Simulation summary

crystal, space group, theory, remark, energy of mixing from BiVO4 and LuVO4 in the I41/amd structure [meV/atom]
LuBiV2O8, I-4m2, hybrid DFT (HSE06), doubtful: it includes the strain energy of another functional's geometry, 9.327